Q: What does r2SCAN give for Ca2BN2H in Pnma, #62?
A: The formation energy per atom is -1.21 eV atom⁻¹.

Task: estimate the r2SCAN+rVV10 result for RhGeTe3 in R-3, #148 (600 K).
Answer: phononic part of the thermal conductivity for heat flow along the crystallographic a axis 7.9 W/(m·K), LTC along the b-axis 7.9 W/(m·K) and κ_L,c 0.80 W/(m·K)

Q: What does r2SCAN give for Be(OH)2 in P2_12_12_1, #19?
A: The total (electronic + ionic) dielectric constant is 4.6.

Task: estimate the r2SCAN result for Ba2Mg2CuP3 in P6_3/mmc, #194.
Answer: root mean square atomic displacement (P, ∥ c, 298 K) 0.090 Å and rms thermal displacement of P atoms normal to the c axis at 298 K 0.085 Å

Task: estimate the r2SCAN result for Ti2ZnN MAX phase.
Answer: sum of the 0 K compliance matrix elements S11 and S12 3.08 1/TPa, elastic compliance constant s13 at T = 0 K -0.98 1/TPa and elastic compliance constant s33 at T = 0 K 4.50 1/TPa

Q: What does r2SCAN+rVV10 give for Mg3MnTe4 in P-4m2, #115?
A: The E_hull is 10 meV atom⁻¹, the cohesive energy (E_coh) is 3.27 eV atom⁻¹, the crystallographic density D_x is 4.04 g/cm3 and the formation energy per atom including spin-orbit coupling is -0.894 eV atom⁻¹.

Q: What does r2SCAN + SOC give for electrons in YMgGa in P-62m (remark: The undoped crystal's own electrons and holes change the coefficient by 10 μV/K or more up to 10²¹ per cm³ at 300 K, up to 10²¹ at 600 K and up to 10²¹ at 900 K, and the second set's often at heavier doping and lower temperature too. Those values hang on the overlap, and on giving electrons and holes the same relaxation time. r2SCAN can close a real gap. HSE06 gives these bands no gap)?
A: The (PF/τ)_max (300 K) is 6.2 ×10¹⁰ W/(m K² s), the (PF/τ)_max (600 K) is 18 ×10¹⁰ W/(m K² s) and the (PF/τ)_max (900 K) is 26 ×10¹⁰ W/(m K² s).

Q: What does HSE06 + SOC give for CB electrons in YPS in Pnma, #62?
A: The 300 K Seebeck coefficient when doped to 1e+18 carriers per cubic centimeter is -479 μV/K, the 300 K Seebeck coefficient when doped to 1e+19 carriers per cubic centimeter is -281 μV/K, the 300 K Seebeck coefficient when doped to 1e+20 carriers per cubic centimeter is -96 μV/K and the 300 K Seebeck coefficient when doped to 1e+21 carriers per cubic centimeter is -17 μV/K.

Task: estimate the r2SCAN result for delta1-LiZnPO4 (remark: without LO-TO splitting).
Answer: highest-frequency Γ mode without LO–TO splitting 1147 cm-1

Task: estimate the r2SCAN result for GeSi3O8 in P3221.
Answer: hole Fröhlich coupling constant 9.0 and electron Fröhlich coupling constant 1.8

Q: What does r2SCAN give for Co3InSnS2 in R-3m, #166?
A: The hole Fröhlich coupling constant is 0.37 and the electron Fröhlich coupling constant is 0.61.

Task: estimate the PBEsol on HSE06 bands result for CB electrons in zincblende ZnS in F-43m, #216.
Answer: total density-of-states effective mass at 300 K 0.20 m_e, effective DOS at 300 K 0.23 ×10¹⁹ per cm³, modeled Seebeck coefficient at a carrier concentration of 1 × 10¹⁸ cm⁻³ and 300 K -240 μV/K, modeled maximum power factor at 300 K 4.4 μW/(cm K²), optical dielectric constant 5.20 and static relative permittivity 8.4